Simulation summary

Crystal	Space group	System	Method	Remark	Surface formation energy [J m⁻²]
hexagonal ordered Ba0.75Sr0.25	P-6m2	(11-20)-oriented surface, film 8.6 angstroms in thickness	HSE	doubtful: it includes the strain energy of another functional's geometry	0.31
RuPdAs	F-43m	(110) surface, 8.1 Å film	HSEsol+SOC	doubtful: it includes the strain energy of another functional's geometry	1.67
CaNb2O6	C2/m	(010) surface, 5.7 Å film	r²SCAN	-	1.04
Ti4RhAg	P4/mmm	(110) surface, 8.5 Å film	HISS	doubtful: it includes the strain energy of another functional's geometry	2.29
Cd3Hg2STe4	R3m	(11-20) surface, 4.5 Å film	GGA-PBEsol	-	0.18
cubic CoKRb2H6	Fm-3m	(110)-oriented surface, film 5.9 angstroms in thickness	r2SCAN+rVV10	doubtful: it includes the strain energy of another functional's geometry	0.48
monoclinic Cd5MgTe6	Cm	(010)-oriented surface, film 20.6 angstroms in thickness	r2SCAN+D3(BJ)-ATM	-	0.36
tetragonal CaSr2	I4/mmm	(110)-oriented surface, film 14.5 angstroms in thickness	HSE	doubtful: it includes the strain energy of another functional's geometry	0.36
cubic PbTe2	Pa-3	(001)-oriented surface, film 3.8 angstroms in thickness	HSEsol	doubtful: it includes the strain energy of another functional's geometry	0.30
ZnSiO3	Pnma	(001) surface, 9.6 Å film	SevenNet-l3i5 (machine-learned potential)	-	0.96
double perovskite WMgCa2O6	-	(010)-oriented surface, film 5.6 angstroms in thickness	GGA-PBEsol	-	1.22
tetragonal InZn2Hf3	P4/mmm	(101)-oriented surface, film 11.7 angstroms in thickness	mBEEF	doubtful: it includes the strain energy of another functional's geometry	1.78
hexagonal Ga3Cu3Rh	P6_3/m	(0001)-oriented surface, film 8.2 angstroms in thickness	HISS	doubtful: it includes the strain energy of another functional's geometry	1.08
Zr2Ti3Ge4	P21/c	(010) surface, 10.3 Å film	PET-OMat-S (machine-learned potential)	-	1.93
rhombohedral ordered Ga0.6Al0.4P0.2Sb0.8	R3m	(11-20)-oriented surface, film 8.5 angstroms in thickness	r2SCAN+SOC	doubtful: it includes the strain energy of another functional's geometry	0.55
tetragonal WNb2	I4/mmm	(001)-oriented surface, film 9.7 angstroms in thickness	HSE	doubtful: it includes the strain energy of another functional's geometry	2.68
Co2PtNi2Al5	P4/mmm	(110) surface, 4.0 Å film	GGA-PBEsol	-	2.08
YSc2ZrSb2	I4mm	(100) surface, 4.2 Å film	DFT-LDA	doubtful: it includes the strain energy of another functional's geometry	1.44
rhombohedral PdBaGe2	R-3m	(11-20)-oriented surface, film 12.8 angstroms in thickness	r2SCAN+SOC	doubtful: it includes the strain energy of another functional's geometry	0.70
MgCdZn2Te4	P3m1	(11-20) surface, 4.4 Å film	GGA-PBEsol	-	0.25
orthorhombic ZrCaO3	Cmcm	(010)-oriented surface, film 15.5 angstroms in thickness	r2SCAN+D3(BJ)	-	1.98
Ba2N	R-3m	(11-20) surface, 7.9 Å film	GGA-PBEsol	-	0.26
tetragonal AlZnAu2La	I-4m2	(100)-oriented surface, film 4.2 angstroms in thickness	r2SCAN+SOC	doubtful: it includes the strain energy of another functional's geometry	1.26
cubic BaSiF6	Fm-3m	(110)-oriented surface, film 12.1 angstroms in thickness	r²SCAN	-	0.51
monoclinic PtCaGe	P2_1/c	(001)-oriented surface, film 10.5 angstroms in thickness	r²SCAN	-	1.37
tetragonal CuCo2Zr3	P4/mmm	(110)-oriented surface, film 9.0 angstroms in thickness	GGA-PBEsol	-	1.70
monoclinic NiSiO3	C2/c	(001)-oriented surface, film 4.9 angstroms in thickness	r2SCAN+rVV10	doubtful: the cells may differ in a second way, such as a distortion that only some of them made, so their differences needn't come from the stated change	1.47
trigonal Sn3CuAuCo	P-3m1	(10-10)-oriented surface, film 3.5 angstroms in thickness	r2SCAN+rVV10	-	1.08
orthorhombic GaLaSe2	Cmcm	(110)-oriented surface, film 8.2 angstroms in thickness	HSE	doubtful: it includes the strain energy of another functional's geometry	0.49
Sc3Au2Ga4	C2/m	(001) surface, 14.6 Å film	PET-MAD-S 1.6 (machine-learned potential)	-	1.26
Ag3AsSe4	Pmn21	(100) surface, 8.0 Å film	PET-OMat-S (machine-learned potential)	-	0.13
tetragonal SnCdPb2Te4	P4mm	(110)-oriented surface, film 9.5 angstroms in thickness	GGA-PBEsol	-	0.24